Simulation summary

reaction Al(dmap)Cl2* → AlCl2* + dmap* on Al-terminated θ-CuAl2(001), dmap: 1-dimethylamino-2-propoxide / RPBE//rev-vdW-DF2 (remark: this method puts whole depositions too far uphill) / reaction energy relative to isolated adsorbed species, without coadsorbate interactions: 0.23 eV
H-terminated Ge(100)-(2×1), one H per surface dimer atom, reaction Ge-H* + PH3 → Ge-PH2* + H2, 1.28 nm² cell / optB88-vdW//r2SCAN+rVV10 (remark: not checked against measurements) / adsorbed-product state energy with respect to the isolated reactants: -0.45 eV / ΔE, separated reactants → separated products: -0.41 eV / ΔE_des (gaseous product): 0.04 eV
CH2CNH(ads) → CHCNH(ads) + H(ads) on the Rh(111) surface / rev-vdW-DF2 (remark: not checked against measurements) / reaction energy relative to isolated adsorbed species, without coadsorbate interactions: 0.16 eV
C2H5(ads) → CH3CH(ads) + H(ads) on the Ru(10-11) surface / optB88-vdW//rev-vdW-DF2 (remark: not checked against measurements) / reaction energy relative to isolated adsorbed species, without coadsorbate interactions: -0.43 eV
the reaction cyclo[CCHCHCHCH]* → CHCHCHCHC* on Ir(211) / rev-vdW-DF2 (remark: not checked against measurements) / reaction energy relative to isolated adsorbed species, without coadsorbate interactions: -0.24 eV
the reaction MoH2(Cp)* → MoH(Cp)* + H* on Mo(110) / rev-vdW-DF2 (remark: this method puts whole depositions too far uphill) / reaction energy relative to isolated adsorbed species, without coadsorbate interactions: -0.16 eV
the reaction SiF* → F* + Si* on Si-terminated tetragonal WSi2(112) / r2SCAN+rVV10//rev-vdW-DF2 (remark: not checked against measurements; the surface itself rearranges) / reaction energy relative to isolated adsorbed species, without coadsorbate interactions: -0.60 eV
elementary step CH3NH* → CH2NH* + H* at the Al/Ni-terminated (110) surface of NiAl / RPBE//rev-vdW-DF2 (remark: not checked against measurements) / reaction energy relative to isolated adsorbed species, without coadsorbate interactions: 0.64 eV
amorphous SiO2 with 4.1 OH per nm², reaction [C4H12NSi]* + Mo(cht)(CO)3 → [C4H12NSi]Mo(cht)(CO)2* + CO (Mo(cht)(CO)3 = tricarbonyl(cycloheptatriene)molybdenum) at a full inhibitor layer of bis(dimethylamino)dimethylsilane (bound by SiMe2(NMe2)2 + H* → SiC4H12N* + C2H7N; 2.1 per nm²), less one molecule per cell,, 1.45 nm² cell / ωB97M-V//r2SCAN+rVV10 (remark: not checked against measurements; one patch of a glass that a learned potential made; the reference layer relaxed to a lower form; the slab has a lower form) / adsorbed-product state energy with respect to the isolated reactants: 0.27 eV / ΔE, separated reactants → separated products: 0.48 eV
reaction MoO2Cl2* + SiCl3* → MoO2Cl* + SiCl4* on Si-terminated hexagonal MoSi2(10-11) / r2SCAN+rVV10//rev-vdW-DF2 (remark: this method puts whole depositions too far uphill) / reaction energy relative to isolated adsorbed species, without coadsorbate interactions: 0.34 eV
amorphous Si3N4, surface groups: 4.3 NH2/nm² + 4.3 NH/nm², reaction N-H* + Ru(tmm)(CO)3 → N-Ru(CO)3(tmm·H)* (Ru(tmm)(CO)3 = tricarbonyl(trimethylenemethane)ruthenium) at a full inhibitor layer of dichlorodimethylsilane (bound by SiMe2Cl2 + H* → SiC2H6Cl* + HCl; 2.6 per nm²), 1.16 nm² cell / optB88-vdW//r2SCAN+rVV10 (remark: not checked against measurements; its edge-sharing tetrahedra may be unusually reactive; one patch of a glass that a learned potential made; the slab has a lower form) / adsorbed-product state energy with respect to the isolated reactants: 1.89 eV
bare Co(0001), reaction WCl5 → WCl4* + Cl*, 0.84 nm² cell / rev-vdW-DF2//r2SCAN+rVV10 (remark: not checked against measurements; its electronic state is in doubt) / energy of the adsorbed products relative to the separated reactants, with surface annealing: -4.25 eV
otherwise adsorbate-free Si(001)-(2×1), reaction Cl* + H* → HCl(g) (recombinative desorption) at facing atoms of two dimer rows (Ge-Cl and Ge-H), 2.36 nm² cell / r2SCAN+rVV10 (remark: not checked against measurements; a state with two lone dangling bonds may have a lower, spin-polarized form) / overall reaction energy, products separated: 1.81 eV / pre-desorption reaction energy (to adsorbed products): 1.41 eV / desorption energy of the volatile product: 0.40 eV
reaction Ni(EtCp)2* + H* → Ni(EtCp)* + EtCpH* on Ni/Si-terminated NiSi(111), EtCpH: 1-ethylcyclopentadiene / RPBE//rev-vdW-DF2 (remark: this method puts whole depositions too far uphill) / reaction energy relative to isolated adsorbed species, without coadsorbate interactions: -1.59 eV
the reaction Al(CH3CH(CH2)CH3)2* → Al(CH3CH(CH2)CH3)* + CH3CH(CH2)CH3* on Al-terminated γ-TiAl(110) / rev-vdW-DF2 (remark: this method puts whole depositions too far uphill) / reaction energy relative to isolated adsorbed species, without coadsorbate interactions: -0.10 eV
CHCHCH* fragmentation step giving C2H2* + CH* on an IrAl(110) slab with an Al/Ir mixed termination / RPBE//rev-vdW-DF2 (remark: not checked against measurements) / reaction energy relative to isolated adsorbed species, without coadsorbate interactions: 0.33 eV
CoH(PF2)(PF3)* fragmentation step giving CoH(PF3)* + PF2* on a CoAl(110) slab with an Al/Co mixed termination / rev-vdW-DF2 (remark: this method puts whole depositions too far uphill; a ligand is bound by another atom than usual; the program warned about an electronic state) / reaction energy relative to isolated adsorbed species, without coadsorbate interactions: 0.13 eV
ligand-loss step on Al/Rh-terminated RhAl(110) (Rh(CH3C(CH2)CH3)(PF3)2* → Rh(PF3)2* + CH3C(CH2)CH3*) / r2SCAN+rVV10//rev-vdW-DF2 (remark: this method puts whole depositions too far uphill; a bond is so stretched that an adsorbate may be little more than its pieces) / reaction energy relative to isolated adsorbed species, without coadsorbate interactions: -0.53 eV
the reaction MoH(Cp)* → Mo(Cp)* + H* on Si-terminated Mo3Si(110) / RPBE//rev-vdW-DF2 (remark: this method puts whole depositions too far uphill) / reaction energy relative to isolated adsorbed species, without coadsorbate interactions: 0.15 eV
amorphous Ta2O5 with 4.7 OH/nm², reaction O-H* + MoO2(acac)2 → O-MoO2(acac)* + Hacac (MoO2(acac)2 = bis(acetylacetonato)dioxomolybdenum), 1.27 nm² cell / r2SCAN+rVV10 (remark: not checked against measurements; one patch of a glass that a learned potential made; the slab has a lower form) / adsorbed-product state energy with respect to the isolated reactants: -2.11 eV / ΔE, separated reactants → separated products: -0.95 eV / reaction energy including product desorption, relative to the separated reactants, with the surface annealed: -1.29 eV / ΔE_des (gaseous product): 1.16 eV
reaction Si3H8* → SiH3SiH2SiH2* + H* on Si-terminated ZrSi2(021) (axes c < a < b) / optB88-vdW//rev-vdW-DF2 (remark: not checked against measurements; a pose with a barely broken bond is lower) / reaction energy relative to isolated adsorbed species, without coadsorbate interactions: -1.33 eV
OSG (SiCOH) with one methyl group per three Si atoms (modeled as Si30C10O55H30), reaction Si-O + H2O → Si-OH + H-O of one molecule with one Si-O bond, at one 1.6 Å bond picked as typical, with the attacked Si bonded to 4 O, and the leaving O to 2 Si at an angle of 145° to the bond / rev-vdW-DF2 on r2SCAN+rVV10 geometries (remark: the same calculation in r2SCAN+rVV10 missed its lab check on reaction energies; the glass is a bond-switching model) / ΔE_rxn (vs. free molecule + empty glass, negative = favourable): 0.38 eV
phosphorus-doped oxide (PSG) with 1 P per 8 Si (Si32P4O74 cell), reaction P=O + H2O → P(OH)-OH of one molecule with one P=O bond, at one 1.45 Å bond picked as typical, with the attacked P bonded to O at 1.45, O at 1.55, O at 1.55 and O at 1.59 Å, and the double bond's O to 1 P / r2SCAN on r2SCAN+rVV10 geometries (remark: the same calculation in r2SCAN+rVV10 missed its lab check on reaction energies; the glass is a bond-switching model) / ΔE_rxn (vs. free molecule + empty glass, negative = favourable): 0.61 eV
bare TiN(100), reaction NMe3 → C3H8N* + H* (by C-H scission, with the H going to the surface's N; NMe3 = trimethylamine), 1.16 nm² cell / RPBE//r2SCAN+rVV10 (remark: not checked against measurements) / adsorbed-product state energy with respect to the isolated reactants: 1.69 eV
amorphous Nb2O5, reaction Nb-O + H2O → Nb-OH + H-O of one molecule with one Nb-O bond, at one 2.05 Å bond picked as typical, with the attacked Nb bonded to 7 O, and the leaving O to 2 Nb at an angle of 110° to the bond / rev-vdW-DF2 on r2SCAN+rVV10 geometries (remark: the same calculation in r2SCAN+rVV10 missed its lab check on reaction energies; a learned potential made the glass; other bonds change too; the search is unsure in glasses with a metal; the attacked bond doesn't fully break) / ΔE_rxn (vs. free molecule + empty glass, negative = favourable): -0.23 eV
reaction AlH(N(CH3)3)* → Al(N(CH3)3)* + H* on Al-terminated Al3Ta(110) / RPBE//rev-vdW-DF2 (remark: this method puts whole depositions too far uphill) / reaction energy relative to isolated adsorbed species, without coadsorbate interactions: 0.27 eV
the reaction CHCHC* → CHC* + CH* on Ni(111) / r2SCAN+rVV10//rev-vdW-DF2 (remark: not checked against measurements) / reaction energy relative to isolated adsorbed species, without coadsorbate interactions: -0.06 eV
amorphous silicon oxycarbide with 9% C and no H (modelled as Si42C10O64), reaction Si-O + H2O → Si-OH + H-O of one molecule with one Si-O bond, lowest found in a search over such bonds / PBE0-D3(BJ) on r2SCAN+rVV10 geometries (remark: the same calculation in r2SCAN+rVV10 missed its lab check on reaction energies; the glass is a bond-switching model) / ΔE_rxn (vs. free molecule + empty glass, negative = favourable): -1.70 eV
elementary step cyclo[CH(SiCl3)CHCHCHCH]_ads → Cp_ads + SiCl3_ads at the cobalt/silicon-terminated CoSi2(110) surface / rev-vdW-DF2 (remark: not checked against measurements) / reaction energy relative to isolated adsorbed species, without coadsorbate interactions: -0.45 eV
*TaH2 → *TaH + *H on TaSi2(10-12) (Si-terminated) / rev-vdW-DF2 (remark: this method puts whole depositions too far uphill; the surface itself rearranges) / reaction energy relative to isolated adsorbed species, without coadsorbate interactions: 0.22 eV
clean (111) surface of platinum, reaction [C2H4O]H* + MoO2Cl2 → [C2H4O]MoO2Cl* + HCl at a full inhibitor layer of ethanol (bound by EtOH → C2H5O* + ½ H2; 4.2 per nm²), less one molecule per cell,, 1.67 nm² cell / optB88-vdW//r2SCAN+rVV10 (remark: not checked against measurements) / adsorbed-product state energy with respect to the isolated reactants: -0.37 eV / ΔE, separated reactants → separated products: -0.24 eV
H-terminated Si(100)-(2×1), one H per surface dimer atom, reaction Si-H* + SiMe3(NMe2) → Si-SiMe3* + HNMe2 (SiMe3(NMe2) = (dimethylamino)trimethylsilane), 1.18 nm² cell / HSE06-D3(BJ)//r2SCAN+rVV10 (remark: not checked against measurements) / adsorbed-product state energy with respect to the isolated reactants: -0.49 eV / ΔE, separated reactants → separated products: -0.16 eV / ΔE_des (gaseous product): 0.33 eV